Relaxed structures from a DFT study of interstitial Si at the Si core of the Lomer edge dislocation in SiC (F-43m)

They can include metastable forms and reference structures, such as a clean host or a free molecule. Learned potentials proposed many of the starting structures, and made any amorphous part.

The defect in the dipole's cell (C280Si281), relaxed in r2SCAN:
561
Lattice="15.3561 -15.482 -1.5404 15.3562 15.482 1.5401 0 0 12.3218" pbc="T T T"
Si 15.263 -13.831 0
C 13.885 -12.652 0
C 16.895 -12.732 0
Si 15.74 -9.394 0
Si 18.826 -9.45 0
Si 12.732 -9.313 0
Si 9.728 -9.201 0.001
C 20.44 -8.37 0
C 14.272 -8.259 0.001
C 17.313 -8.309 0
C 8.19 -8.186 0.001
C 11.268 -8.198 0.001
Si 6.65 -5.149 0.001
Si 9.721 -5.143 0.003
Si 12.727 -5.054 0.003
Si 15.733 -4.988 0
Si 18.825 -4.956 0
Si 21.967 -4.889 0
Si 25.118 -4.886 0
C 8.184 -4.154 0.003
C 5.169 -4.056 0
C 11.187 -4.032 0.006
C 14.167 -3.902 0
C 17.221 -3.865 0
C 20.343 -3.798 0
C 26.739 -3.798 0
C 23.541 -3.7 0
Si 6.976 -1.044 -0.027
Si 9.314 -0.957 0.006
Si 4.052 -0.758 -0.034
Si 12.232 -0.673 -0.008
Si 1.067 -0.606 -0.001
Si 15.274 -0.585 -0.001
Si 18.369 -0.519 -0.001
Si 28.703 -0.524 -0.001
Si 21.554 -0.367 0
Si 25.524 -0.368 0
C 15.021 -14.918 1.541
Si 14.059 -11.564 1.54
Si 17.1 -11.639 1.539
C 18.753 -10.57 1.539
C 15.652 -10.487 1.541
C 12.67 -10.369 1.541
Si 8.189 -7.173 1.541
Si 11.269 -7.176 1.541
Si 14.282 -7.188 1.541
Si 17.324 -7.196 1.54
Si 20.439 -7.217 1.539
Si 23.55 -7.216 1.54
C 6.642 -6.165 1.541
C 9.732 -6.162 1.541
C 12.773 -6.106 1.541
C 15.788 -6.082 1.54
C 18.871 -6.084 1.54
C 21.991 -6.047 1.54
Si 8.178 -3.144 1.54
Si 5.227 -3.015 1.541
Si 11.103 -2.974 1.54
Si 14.045 -2.818 1.54
Si 17.104 -2.763 1.54
Si 20.261 -2.672 1.54
Si 26.815 -2.674 1.54
Si 23.539 -2.543 1.54
C 6.752 -2.03 1.54
C 9.569 -1.984 1.54
C 3.864 -1.8 1.54
C 12.453 -1.748 1.54
C 15.477 -1.673 1.54
C 18.569 -1.616 1.54
C 28.502 -1.621 1.54
C 21.775 -1.485 1.54
C 25.303 -1.486 1.54
Si 7.972 1.046 1.541
Si 5.762 1.206 1.541
Si 10.403 1.496 1.54
Si 2.924 1.565 1.54
Si 13.428 1.605 1.54
Si 16.46 1.662 1.54
Si 19.458 1.758 1.54
Si 27.627 1.756 1.54
Si 22.258 2.086 1.54
Si 24.828 2.085 1.54
C 4.61 2.631 1.54
C 8.796 2.648 1.54
C 11.801 2.683 1.54
C 14.843 2.762 1.54
C 17.849 2.831 1.54
C 20.712 3.052 1.54
C 26.376 3.052 1.54
C 23.545 3.324 1.54
Si 6.639 5.927 1.54
Si 9.799 5.973 1.54
Si 12.934 6.051 1.54
Si 16.002 6.089 1.54
Si 19.005 6.168 1.541
Si 22.008 6.281 1.541
C 8.203 7.102 1.54
C 11.329 7.146 1.54
C 14.437 7.185 1.54
C 17.466 7.223 1.541
C 20.469 7.283 1.541
Si 18.989 10.409 1.54
Si 12.904 10.53 1.54
Si 15.985 10.482 1.539
C 14.501 11.613 1.539
C 17.544 11.558 1.536
Si 15.288 -13.829 3.08
C 13.901 -12.653 3.081
C 16.943 -12.731 3.08
Si 18.825 -9.451 3.079
Si 15.741 -9.395 3.081
Si 12.733 -9.313 3.081
Si 9.728 -9.201 3.081
C 20.438 -8.372 3.076
C 14.272 -8.259 3.081
C 17.312 -8.309 3.08
C 8.189 -8.186 3.081
C 11.268 -8.199 3.08
Si 6.65 -5.149 3.08
Si 9.721 -5.143 3.078
Si 12.727 -5.054 3.078
Si 15.733 -4.988 3.081
Si 18.824 -4.956 3.08
Si 21.967 -4.889 3.08
Si 25.116 -4.886 3.082
C 8.184 -4.154 3.078
C 5.169 -4.056 3.081
C 11.186 -4.032 3.074
C 14.167 -3.902 3.081
C 17.221 -3.865 3.081
C 20.343 -3.798 3.081
C 26.738 -3.797 3.082
C 23.54 -3.7 3.081
Si 6.976 -1.044 3.108
Si 9.314 -0.957 3.074
Si 4.051 -0.758 3.115
Si 12.232 -0.673 3.089
Si 1.067 -0.605 3.082
Si 15.274 -0.585 3.082
Si 18.369 -0.519 3.081
Si 28.702 -0.524 3.081
Si 21.554 -0.367 3.081
Si 25.524 -0.368 3.081
C 10.558 0.394 3.091
C 2.713 0.48 3.084
C 13.62 0.513 3.081
C 16.69 0.572 3.081
C 19.774 0.67 3.081
C 27.304 0.669 3.081
C 22.725 1.068 3.081
C 24.358 1.068 3.081
Si 8.332 3.647 3.091
Si 4.886 3.734 3.075
Si 11.547 3.78 3.085
Si 14.649 3.854 3.08
Si 17.679 3.92 3.08
Si 20.619 4.103 3.08
Si 26.473 4.103 3.081
Si 23.546 4.29 3.081
C 6.624 4.743 3.06
C 9.864 4.843 3.102
C 13.022 4.943 3.085
C 16.094 5.001 3.082
C 19.068 5.114 3.081
C 22.019 5.275 3.081
C 25.073 5.275 3.081
Si 11.309 8.285 3.084
Si 14.412 8.29 3.082
Si 17.447 8.288 3.081
Si 20.463 8.303 3.081
C 9.745 9.441 3.081
C 12.868 9.408 3.082
C 15.941 9.396 3.081
C 18.954 9.366 3.081
Si 17.646 12.63 3.081
Si 14.607 12.71 3.081
C 16.224 13.79 3.081
C 5.665 0.244 3.151
C 15.049 -14.913 4.621
Si 14.065 -11.563 4.621
Si 17.111 -11.637 4.621
C 18.753 -10.569 4.62
C 15.657 -10.49 4.621
C 12.673 -10.37 4.621
Si 8.19 -7.173 4.62
Si 11.269 -7.175 4.619
Si 14.282 -7.188 4.62
Si 17.324 -7.197 4.62
Si 20.439 -7.218 4.619
Si 23.544 -7.218 4.621
C 6.643 -6.165 4.619
C 9.733 -6.162 4.618
C 12.773 -6.105 4.618
C 15.789 -6.083 4.621
C 18.871 -6.086 4.62
C 21.989 -6.047 4.621
Si 8.189 -3.152 4.619
Si 5.227 -3.03 4.631
Si 11.119 -2.992 4.618
Si 14.049 -2.821 4.623
Si 17.105 -2.763 4.622
Si 20.26 -2.673 4.621
Si 26.817 -2.673 4.622
Si 23.539 -2.543 4.621
C 6.746 -2.058 4.639
C 9.6 -2.012 4.61
C 3.869 -1.81 4.648
C 12.461 -1.755 4.624
C 15.478 -1.674 4.622
C 18.569 -1.616 4.621
C 28.507 -1.62 4.622
C 21.774 -1.485 4.621
C 25.305 -1.485 4.621
Si 6.122 1.381 4.61
Si 10.191 1.447 4.62
Si 3 1.574 4.617
Si 13.357 1.598 4.619
Si 16.436 1.66 4.62
Si 19.448 1.757 4.621
Si 27.636 1.756 4.62
Si 22.256 2.086 4.621
Si 24.83 2.085 4.621
C 8.26 2.419 4.582
C 4.739 2.643 4.618
C 11.637 2.668 4.621
C 14.788 2.76 4.621
C 17.83 2.831 4.621
C 20.706 3.051 4.621
C 26.381 3.051 4.621
C 23.544 3.323 4.621
Si 6.633 5.922 4.614
Si 9.791 5.969 4.634
Si 12.926 6.05 4.626
Si 15.997 6.089 4.622
Si 19.003 6.168 4.621
Si 22.007 6.281 4.621
C 8.197 7.1 4.62
C 11.322 7.146 4.631
C 14.432 7.184 4.625
C 17.464 7.222 4.622
C 20.467 7.282 4.621
Si 18.988 10.409 4.621
Si 12.903 10.53 4.623
Si 15.985 10.482 4.623
C 14.501 11.613 4.623
C 17.543 11.558 4.625
Si 15.3 -13.826 6.161
C 13.908 -12.653 6.161
C 16.957 -12.731 6.161
Si 18.823 -9.451 6.161
Si 15.741 -9.396 6.161
Si 12.733 -9.313 6.161
Si 9.729 -9.201 6.161
C 20.434 -8.369 6.161
C 14.273 -8.259 6.16
C 17.312 -8.31 6.161
C 8.19 -8.186 6.16
C 11.268 -8.198 6.16
Si 6.653 -5.153 6.161
Si 9.726 -5.147 6.16
Si 12.732 -5.06 6.16
Si 15.735 -4.99 6.162
Si 18.825 -4.957 6.161
Si 21.966 -4.89 6.161
Si 25.116 -4.886 6.161
C 8.189 -4.162 6.158
C 5.169 -4.067 6.167
C 11.195 -4.042 6.158
C 14.17 -3.905 6.162
C 17.222 -3.866 6.162
C 20.343 -3.799 6.161
C 26.739 -3.796 6.162
C 23.54 -3.7 6.161
Si 7.028 -1.041 6.165
Si 9.335 -1.019 6.158
Si 4.144 -0.703 6.165
Si 12.209 -0.672 6.161
Si 1.101 -0.597 6.161
Si 15.262 -0.584 6.161
Si 18.363 -0.519 6.161
Si 28.716 -0.522 6.161
Si 21.553 -0.367 6.161
Si 25.528 -0.368 6.161
C 5.867 0.36 6.169
C 10.491 0.387 6.162
C 2.775 0.5 6.162
C 13.591 0.517 6.161
C 16.676 0.575 6.161
C 19.768 0.671 6.161
C 27.316 0.671 6.161
C 22.725 1.068 6.161
C 24.36 1.068 6.161
Si 8.201 3.565 6.151
Si 4.897 3.751 6.16
Si 11.488 3.768 6.162
Si 14.623 3.852 6.161
Si 17.668 3.92 6.161
Si 20.614 4.103 6.161
Si 26.475 4.103 6.161
Si 23.545 4.29 6.161
C 6.598 4.762 6.155
C 9.793 4.783 6.16
C 12.987 4.927 6.162
C 16.078 4.996 6.161
C 19.061 5.112 6.161
C 22.017 5.274 6.161
C 25.073 5.274 6.161
Si 11.304 8.283 6.167
Si 14.408 8.289 6.164
Si 17.446 8.287 6.162
Si 20.463 8.302 6.161
C 9.741 9.44 6.162
C 12.865 9.408 6.165
C 15.94 9.395 6.164
C 18.953 9.365 6.161
Si 17.649 12.628 6.175
Si 14.612 12.713 6.163
C 16.234 13.794 6.165
C 15.049 -14.913 7.701
Si 14.065 -11.563 7.701
Si 17.111 -11.636 7.701
C 18.753 -10.569 7.702
C 15.657 -10.489 7.701
C 12.673 -10.369 7.701
Si 8.191 -7.174 7.701
Si 11.271 -7.177 7.701
Si 14.284 -7.19 7.701
Si 17.325 -7.197 7.701
Si 20.439 -7.219 7.703
Si 23.545 -7.218 7.701
C 6.646 -6.168 7.701
C 9.736 -6.164 7.701
C 12.776 -6.108 7.701
C 15.79 -6.084 7.701
C 18.872 -6.086 7.702
C 21.989 -6.047 7.701
Si 8.189 -3.163 7.701
Si 5.244 -3.023 7.701
Si 11.122 -3.001 7.701
Si 14.046 -2.82 7.701
Si 17.103 -2.763 7.701
Si 20.26 -2.673 7.701
Si 26.821 -2.672 7.701
Si 23.54 -2.543 7.701
C 6.762 -2.048 7.701
C 9.601 -2.029 7.701
C 3.91 -1.776 7.702
C 12.453 -1.753 7.701
C 15.473 -1.672 7.701
C 18.566 -1.615 7.701
C 28.515 -1.617 7.701
C 21.774 -1.484 7.701
C 25.308 -1.484 7.701
Si 6.218 1.426 7.701
Si 10.156 1.439 7.701
Si 3.03 1.586 7.701
Si 13.341 1.599 7.701
Si 16.428 1.662 7.701
Si 19.445 1.758 7.701
Si 27.641 1.757 7.701
Si 22.256 2.086 7.701
Si 24.831 2.086 7.701
C 8.196 2.401 7.701
C 4.767 2.646 7.701
C 11.611 2.66 7.701
C 14.775 2.759 7.701
C 17.824 2.831 7.701
C 20.705 3.05 7.701
C 26.383 3.051 7.701
C 23.544 3.324 7.701
Si 6.625 5.927 7.701
Si 9.762 5.94 7.701
Si 12.913 6.042 7.701
Si 15.991 6.086 7.701
Si 19 6.167 7.701
Si 22.007 6.28 7.701
C 8.189 7.098 7.701
C 11.305 7.128 7.701
C 14.423 7.178 7.701
C 17.459 7.219 7.701
C 20.466 7.281 7.7
Si 18.989 10.403 7.705
Si 12.906 10.532 7.702
Si 15.986 10.482 7.706
C 14.505 11.615 7.703
C 17.546 11.555 7.71
Si 15.288 -13.829 9.243
C 13.901 -12.652 9.241
C 16.943 -12.731 9.242
Si 18.825 -9.451 9.243
Si 15.741 -9.395 9.241
Si 12.733 -9.313 9.242
Si 9.729 -9.2 9.242
C 20.438 -8.372 9.246
C 14.272 -8.258 9.242
C 17.313 -8.31 9.242
C 8.191 -8.185 9.242
C 11.268 -8.198 9.242
Si 6.653 -5.154 9.242
Si 9.727 -5.148 9.243
Si 12.733 -5.06 9.242
Si 15.735 -4.99 9.241
Si 18.825 -4.957 9.241
Si 21.967 -4.889 9.241
Si 25.118 -4.886 9.24
C 8.189 -4.162 9.244
C 5.169 -4.068 9.236
C 11.195 -4.042 9.244
C 14.17 -3.905 9.24
C 17.222 -3.866 9.241
C 20.343 -3.798 9.241
C 26.74 -3.797 9.24
C 23.541 -3.7 9.241
Si 7.028 -1.041 9.238
Si 9.335 -1.02 9.245
Si 4.144 -0.703 9.238
Si 12.209 -0.672 9.241
Si 1.101 -0.597 9.242
Si 15.262 -0.584 9.241
Si 18.364 -0.519 9.241
Si 28.716 -0.522 9.241
Si 21.553 -0.367 9.241
Si 25.529 -0.368 9.241
C 5.867 0.36 9.234
C 10.491 0.387 9.24
C 2.775 0.5 9.241
C 13.591 0.517 9.241
C 16.676 0.575 9.241
C 19.768 0.671 9.241
C 27.316 0.671 9.241
C 22.725 1.068 9.241
C 24.36 1.068 9.241
Si 4.897 3.751 9.242
Si 11.488 3.767 9.241
Si 14.623 3.852 9.241
Si 17.668 3.92 9.242
Si 20.615 4.103 9.241
Si 26.475 4.104 9.241
Si 23.545 4.29 9.241
C 6.598 4.762 9.247
C 9.793 4.783 9.242
C 12.987 4.927 9.24
C 16.078 4.996 9.241
C 19.061 5.112 9.241
C 22.018 5.275 9.241
C 25.073 5.275 9.241
Si 11.304 8.283 9.236
Si 14.407 8.287 9.239
Si 17.444 8.284 9.241
Si 20.464 8.3 9.241
C 9.741 9.439 9.24
C 12.865 9.407 9.238
C 15.938 9.391 9.24
C 18.952 9.359 9.241
Si 17.671 12.643 9.242
Si 14.621 12.716 9.241
C 16.251 13.801 9.242
Si 8.201 3.565 9.251
C 15.022 -14.918 10.781
Si 14.06 -11.563 10.782
Si 17.1 -11.639 10.783
C 18.753 -10.57 10.783
C 15.653 -10.487 10.781
C 12.67 -10.368 10.782
Si 8.19 -7.173 10.783
Si 11.27 -7.175 10.783
Si 14.282 -7.188 10.783
Si 17.325 -7.196 10.782
Si 20.44 -7.217 10.783
Si 23.55 -7.216 10.781
C 6.644 -6.165 10.783
C 9.734 -6.162 10.784
C 12.773 -6.105 10.785
C 15.789 -6.083 10.782
C 18.871 -6.085 10.782
C 21.991 -6.047 10.782
Si 8.189 -3.153 10.784
Si 5.227 -3.03 10.772
Si 11.119 -2.992 10.785
Si 14.049 -2.821 10.779
Si 17.105 -2.763 10.781
Si 20.261 -2.672 10.781
Si 26.818 -2.673 10.781
Si 23.54 -2.543 10.781
C 6.746 -2.058 10.764
C 9.6 -2.012 10.793
C 3.869 -1.81 10.756
C 12.461 -1.756 10.779
C 15.478 -1.673 10.78
C 18.569 -1.616 10.781
C 28.507 -1.62 10.78
C 21.775 -1.485 10.781
C 25.305 -1.485 10.781
Si 6.123 1.381 10.793
Si 10.191 1.447 10.782
Si 3 1.574 10.786
Si 13.357 1.598 10.783
Si 16.436 1.66 10.782
Si 19.449 1.757 10.782
Si 27.636 1.756 10.782
Si 22.256 2.086 10.782
Si 24.83 2.085 10.782
C 8.259 2.418 10.82
C 4.739 2.643 10.785
C 11.637 2.668 10.781
C 14.788 2.76 10.782
C 17.83 2.831 10.782
C 20.706 3.051 10.781
C 26.381 3.051 10.781
C 23.544 3.324 10.782
Si 6.633 5.922 10.788
Si 9.791 5.969 10.768
Si 12.926 6.049 10.777
Si 15.997 6.088 10.781
Si 19.003 6.167 10.782
Si 22.008 6.281 10.782
C 8.197 7.1 10.782
C 11.322 7.145 10.772
C 14.431 7.182 10.778
C 17.464 7.22 10.781
C 20.468 7.282 10.782
Si 18.989 10.403 10.778
Si 12.905 10.53 10.779
Si 15.987 10.481 10.777
C 14.505 11.614 10.779
C 17.546 11.554 10.773
C 5.666 0.245 12.252
C 10.558 0.394 12.311
C 2.713 0.48 12.319
C 13.62 0.513 12.322
C 16.69 0.572 12.321
C 19.775 0.67 12.322
C 27.304 0.669 12.321
C 22.725 1.069 12.322
C 24.358 1.068 12.322
Si 8.332 3.647 12.311
Si 4.886 3.733 12.328
Si 11.546 3.779 12.318
Si 14.649 3.854 12.323
Si 17.679 3.92 12.322
Si 20.619 4.103 12.322
Si 26.473 4.104 12.322
Si 23.546 4.29 12.322
C 6.625 4.742 12.342
C 9.864 4.843 12.301
C 13.022 4.942 12.317
C 16.094 5 12.321
C 19.068 5.114 12.322
C 22.02 5.275 12.322
C 25.073 5.276 12.322
Si 11.309 8.284 12.318
Si 14.412 8.289 12.32
Si 17.448 8.287 12.321
Si 20.464 8.302 12.322
C 9.745 9.441 12.321
C 12.868 9.408 12.32
C 15.942 9.395 12.319
C 18.954 9.365 12.322
Si 17.649 12.628 12.309
Si 14.612 12.712 12.32
C 16.234 13.793 12.318
